{"formula": "rutile SnO2", "sg": "P42/mnm", "case": "Re on Sn's site, charge +2, spin 1/2, about D2h symmetry, nucleus: O with 1 Re at 1.94 Å and 2 Sn at 2.14 to 2.17 Å, 1.94 Å from the atom with the most spin, mean of 4 alike", "xc": "DD-PBE0 on HSE06 geometries", "isotropic hyperfine parameter a for ¹⁷O [MHz]": -0.53, "A_dip(¹⁷O) (A∥ = A_iso + 2A_dip) [MHz]": -5.81, "e²qQ/h for ¹⁷O [MHz]": 3.43, "∫(ρ↑ − ρ↓) dV over the atom's Voronoi cell [electrons]": 0.035}
{"formula": "gaseous CH3CH2NH2", "case": "10 Pa in 100 Pa N2", "xc": "unimolecular rate theory on ωB97M(2)//PBE0-D3(BJ)", "remark": "the same calculation in ωB97M-V missed its lab check on main-group rates", "log10 k_uni (k_uni in s⁻¹, summed over all one-step decomposition channels) at 100 °C": -26.8, "log10 k_uni (k_uni in s⁻¹, summed over all one-step decomposition channels) at 200 °C": -18.3, "log10 k_uni (k_uni in s⁻¹, summed over all one-step decomposition channels) at 300 °C": -12.6, "log10 k_uni (k_uni in s⁻¹, summed over all one-step decomposition channels) at 400 °C": -8.3, "temperature for a total one-step unimolecular decomposition rate of 0.01 s⁻¹ [°C]": 640}
{"formula": "AlN", "case": "vanadium replacing Al, charge 0, spin 1, about C3v symmetry, nucleus: Al with 4 N at 1.88 to 1.90 Å, 3.05 Å from the atom with the most spin, mean of 3 alike", "xc": "r2SCAN on HSE06 geometries", "remark": "the isotropic part lacks core polarization", "isotropic hyperfine parameter a for ²⁷Al [MHz]": 9.58, "axial part b of the aluminum-27 hyperfine interaction (A∥ = A_iso + 2b) [MHz]": 0.80}
{"formula": "zinc-blende SZn", "sg": "No. 216", "case": "Cr replacing Zn, spin state with total moment 3 μB for defect charge +1 and 4 μB for defect charge 0", "xc": "DD-r2SCAN", "(+/0) charge transition level above the VBM [eV]": 1.08, "(+/0) charge transition level below the CBM [eV]": 2.86, "observed": "SZn (phase not stated): defect level above the valence band = 1 eV (for Cr, single donor (0/+))"}